Cu₇Ni₂ (10-10) surface (P-31m), 7.5 Å film | DFT-LDA | density of states N(E) averaged over approximately E_F ± 0.2 eV: 0.638 states/eV per atom
Cu₃SrGe₂ (P6₃/mmc), Li at the Cu position (LiCu) (7-fold site), 1 in 18 | rev-vdW-DF2 | density of states N(E) averaged over approximately E_F ± 0.4 eV: 0.383 states/eV per atom
HfZrNb2N4 (P3m1) | HISS | density of states N(E) averaged over approximately E_F ± 0.4 eV: 0.156 states/eV per atom
NiTiHf₂ (110) surface (P4/mmm), 8.8 Å film | r2SCAN+rVV10 | E_vac − E_F: 3.97 eV
AlZr₄N₂ (Cmcm) | r²SCAN | cell parameter a: 3.371 angstrom | lattice constant b: 11.25 angstrom | cell parameter along the c axis: 11.70 angstrom
Al₅PSb₄ (I-4) | GGA-PBEsol | reciprocal of the direction-averaged inverse hole effective mass: 0.234 m_e | G_VRH: 31.58 GPa | aggregate Young's modulus Y (VRH): 80.44 GPa | c11: 94.95 GPa | c12: 37.87 GPa
Ti2NbC (C2/m), (100) surface, 9.9 Å film | r²SCAN | E_vac − E_F: 3.98 eV
In₄Mg₆Ca (P-6m2) | HSE | density of states N(E) averaged over approximately E_F ± 0.4 eV: 0.317 states/eV per atom
Rb₂Cs₂OBr₂ (I4/mmm) | PBE0-1/3 | theoretical energy band gap: 3.43 eV
Y₂CN₂O₂ (11-20) surface (P-3m1), 9.2 Å film | optB86b-vdW | electron affinity (EA): 1.99 eV
HgAg₂SI₂ (100) surface (Cmc2₁), 13.6 Å film | HSE | theoretical energy band gap: 2.49 eV
CuPdV₂ (P4/mmm), neutral Pd-on-vanadium antisite (Pd_V), 32-atom cell, from the pure elements | HSE (remark: doubtful: it includes the strain energy of another functional's geometry) | formation energy: -0.32 eV
BiIrY (P31m), neutral Y self-interstitial (Yᵢ), 27-atom cell | r²SCAN | maximum host-atom displacement Δr_max: 3.012 angstrom
Bi₂FeF₈ (001) surface (C2/m), 8.8 Å film | HSE | largest atomic spin magnetic moment: 3.605 μ_B
ZrCu₂F₈ (101) surface (I422), 4.7 Å film | HISS | largest atomic spin magnetic moment: 0.854 μ_B
Nb2WMo (Fm-3m), (110) surface, 9.0 Å film | BEEF-vdW | E_vac − E_F: 4.68 eV